Calculated properties

Ti3Ni2RhGa3 in P-62m by DFT (r2SCAN) → quadrupole coupling size (Ga) 28.9 MHz, highest NQR line (Ga) 14.6 MHz
Na3LiTi2Si4O14·2H2O in C2/c by DFT (r2SCAN) → quadrupole coupling size (Ti) 14.4 MHz, highest NQR line (Ti) 2.79 MHz
PbCdZnCl6 in P-31c by r²SCAN+rVV10 → quadrupole coupling size (Zn) 0.259 MHz, highest NQR line (Zn) 0.078 MHz, field gradient Vzz (Cl) -9.69 ×10²¹ V/m², field gradient's asymmetry (Cl) 0.33, quadrupole coupling size (Cl) 19.1 MHz, highest NQR line (Cl) 9.75 MHz
Ba6Bi2SbP in P2_1/c by r²SCAN+rVV10 → quadrupole coupling size (Sb) 103 MHz, highest NQR line (Sb) 30.1 MHz, field gradient Vzz (P) 1.55 ×10²¹ V/m², field gradient's asymmetry (P) 0.48
TlUO3Cl in P21/m by r²SCAN+rVV10 → quadrupole coupling size (Cl) 10.9 MHz, highest NQR line (Cl) 5.53 MHz
Cu2ZnSnTe3Se in Cm by r²SCAN+rVV10 → quadrupole coupling size (Zn) 1.99 MHz, highest NQR line (Zn) 0.589 MHz, field gradient Vzz (Sn) 2.60 ×10²¹ V/m², field gradient's asymmetry (Sn) 0.65, field gradient Vzz (Se) 22.6 ×10²¹ V/m², field gradient's asymmetry (Se) 0.39
Y2CoIrB2N2 in P-4m2 by DFT (r2SCAN) → quadrupole coupling size (N) 0.156 MHz, highest NQR line (N) 0.135 MHz
La3BeScS7 in P6_3 by DFT (r2SCAN) → quadrupole coupling size (Be) 0.066 MHz, highest NQR line (Be) 0.033 MHz, field gradient Vzz (Sc) -1.10 ×10²¹ V/m², field gradient's asymmetry (Sc) 0.00, quadrupole coupling size (Sc) 5.85 MHz, highest NQR line (Sc) 1.25 MHz